orthorhombic HfTi2O in Cmmm, (001) surface | r²SCAN | vacuum work function: 3.65 eV
tetragonal Mn4Ir3Al in P4/mmm, (102) surface | r²SCAN | vacuum work function: 4.13 eV
Nb4V3Mn11 in P-3m1, (0001) surface | r²SCAN | vacuum work function: 3.38 eV
monoclinic MoCr2Al8 in C2/m, (31-2) surface | r²SCAN | vacuum work function: 4.38 eV
orthorhombic Li2BaSn in Pmmn, (001) surface | r²SCAN | vacuum work function: 2.10 eV
tetragonal Fe4Rh3Pd in P4/mmm, (111) surface | r²SCAN | vacuum work function: 4.50 eV
cubic ScIrZnGa in F-43m, (100) surface | r²SCAN | vacuum work function: 3.53 eV
Fe8Al in R-3, (02-21) surface | r²SCAN | vacuum work function: 3.99 eV